Compound  Symmetry  System  Theory  Remark  Result
3C-silicon carbide  F-43m, No. 216  Fe replacing Si, 3C polytype, charge +2, spin 1, about Td symmetry, nucleus: C with 4 Si at 1.88 to 1.90 Å, 4.74 Å from the atom with the most spin, mean of 12 alike  HSE06  may be spin-contaminated  ¹³C isotropic hyperfine parameter a_iso 0.13 MHz; b(¹³C) (where A∥ = a + 2b) -0.80 MHz; Voronoi spin population of the atom -0.018 electrons; Np↑ − Np↓ in the atom's PAW sphere -0.011 electrons
C  Fd-3m  Al on C's site next to N on C's site, charge +1, spin 1/2, about Cs symmetry, nucleus: C with 3 C at 1.49 to 1.51 Å and 1 Al at 1.79 Å, with the most spin, mean of 2 alike  HSE06  probably depends on the cell's size  ¹³C isotropic hyperfine parameter a_iso 21.7 MHz; b(¹³C) (where A∥ = a + 2b) 21.1 MHz; Voronoi spin population of the atom 0.165 electrons; atomic s spin population ρs (PAW sphere) 0.006 electrons; Np↑ − Np↓ in the atom's PAW sphere 0.113 electrons